Simulation summary

SrZnAgSn₂ (space group I-4m2, #119) | MS0 (remark: doubtful: it includes the strain energy of another functional's geometry) | ΔHf: -0.42 eV per atom
Ir4Pd2InGa5 (space group I4/mmm) | AM05 (remark: doubtful: it includes the strain energy of another functional's geometry) | ΔHf: -0.42 eV per atom
tetragonal SrNbO₃ | MACE-MPA-0 (machine-learned potential) | ΔHf: -2.92 eV per atom
Sr4AsP (space group Cmcm) | DFT-LDA | ΔHf: -0.90 eV per atom
HgMgZnS₃ (space group Cm, #8) | GGA-PBEsol | ΔHf: -0.79 eV per atom
MoNi₂Ru (space group P4/mmm, #123) | BLYP | ΔHf: 0.09 eV per atom
AcAg₂BSe₂S₂ (space group C2, #5) | GGA-PBEsol | ΔHf: -0.81 eV per atom
ScSi2 (space group Cmcm) | r2SCAN+D3(BJ) | ΔHf: -0.57 eV per atom
Si3Ge11 (space group R3m) | GGA-PBEsol | ΔHf: 0.01 eV per atom
Zn₂SnPbSb₄ (space group I-4, #82) | r2SCAN+rVV10 | ΔHf: -0.03 eV per atom
Cd₃Hg₃Se₂Te₄ (space group Cm, #8) | r2SCAN meta-GGA | ΔHf: -0.42 eV per atom
GaAl₃P₃N (space group Pmm2, #25) | WC | ΔHf: -0.58 eV per atom